Simulation summary

Hf2TiO6 (P42/mnm, tetragonal)
functional: r2SCAN
band gap's slope at 300 K (by thermal expansion): -0.05 meV/K
band gap's zero point shift (by thermal expansion): -25 meV
band gap's shift at 300 K (by thermal expansion): -32 meV

CuPt-ordered In2AsP (R3m, rhombohedral)
functional: r2SCAN
band gap's slope at 300 K (by vibrations at a fixed lattice): -0.24 meV/K
band gap's zero point shift (by vibrations at a fixed lattice): -32 meV
band gap's shift at 300 K (by vibrations at a fixed lattice): -87 meV

Cu2CdGeTeS3 (Cm)
functional: r2SCAN
band gap's slope at 300 K (by vibrations at a fixed lattice): -0.15 meV/K
band gap's zero point shift (by vibrations at a fixed lattice): -42 meV
band gap's shift at 300 K (by vibrations at a fixed lattice): -68 meV

rock-salt CaS
functional: r2SCAN
band gap's slope at 300 K (by vibrations at a fixed lattice): -0.32 meV/K
band gap's zero point shift (by vibrations at a fixed lattice): -148 meV
band gap's shift at 300 K (by vibrations at a fixed lattice): -196 meV

HfGeTe4 (Cmc21, orthorhombic)
functional: r2SCAN
band gap's slope at 300 K (by vibrations at a fixed lattice): -0.20 meV/K
band gap's zero point shift (by vibrations at a fixed lattice): -25 meV
band gap's shift at 300 K (by vibrations at a fixed lattice): -71 meV

orthorhombic CaZrO3
functional: r2SCAN
band gap's slope at 300 K (by thermal expansion): -0.06 meV/K
band gap's zero point shift (by thermal expansion): -15 meV
band gap's shift at 300 K (by thermal expansion): -24 meV

HgCd3S4 (P-43m)
functional: r2SCAN
band gap's slope at 300 K: -0.22 meV/K
band gap's zero point shift: -82 meV
band gap's shift at 300 K: -119 meV
band gap's change from 0 to 300 K: -37 meV
mean electronic permittivity: 6.30

BeCdSn2P4 (I-4, tetragonal)
functional: r2SCAN
band gap's slope at 300 K: -0.35 meV/K
band gap's zero point shift: -76 meV
band gap's shift at 300 K: -144 meV
band gap's change from 0 to 300 K: -68 meV
mean electronic permittivity: 10.30

CuAu-ordered Ga2AsP (P-4m2)
functional: r2SCAN
band gap's slope at 300 K: -0.31 meV/K
band gap's zero point shift: -43 meV
band gap's shift at 300 K: -99 meV
band gap's change from 0 to 300 K: -56 meV
mean electronic permittivity: 10.30

ZnSnAsP (I212121, orthorhombic)
functional: r2SCAN
band gap's slope at 300 K: -0.32 meV/K
band gap's zero point shift: -54 meV
band gap's shift at 300 K: -118 meV
band gap's change from 0 to 300 K: -64 meV
mean electronic permittivity: 11.90

MgHfO3 (R3c)
functional: r2SCAN
band gap's slope at 300 K (by vibrations at a fixed lattice): -0.96 meV/K
band gap's zero point shift (by vibrations at a fixed lattice): -625 meV
band gap's shift at 300 K (by vibrations at a fixed lattice): -779 meV

cubic diamond (C)
functional: r2SCAN
band gap's slope at 300 K (by vibrations at a fixed lattice): -0.08 meV/K
band gap's zero point shift (by vibrations at a fixed lattice): -335 meV
band gap's shift at 300 K (by vibrations at a fixed lattice): -342 meV

Cu2CdSiSe4 (Pmn21, orthorhombic)
functional: r2SCAN
band gap's slope at 300 K (by vibrations at a fixed lattice): -0.10 meV/K
band gap's zero point shift (by vibrations at a fixed lattice): -37 meV
band gap's shift at 300 K (by vibrations at a fixed lattice): -55 meV

BeGeAsP (I212121)
functional: r2SCAN
band gap's slope at 300 K (by thermal expansion): 0.01 meV/K
band gap's zero point shift (by thermal expansion): 10 meV
band gap's shift at 300 K (by thermal expansion): 11 meV

BaSi7P10 (P1, triclinic)
functional: r2SCAN
band gap's slope at 300 K (by thermal expansion): 0.05 meV/K
band gap's zero point shift (by thermal expansion): 14 meV
band gap's shift at 300 K (by thermal expansion): 24 meV

Lu2Si2O7 (C2/m)
functional: r2SCAN
band gap's slope at 300 K (by thermal expansion): -0.07 meV/K
band gap's zero point shift (by thermal expansion): -20 meV
band gap's shift at 300 K (by thermal expansion): -32 meV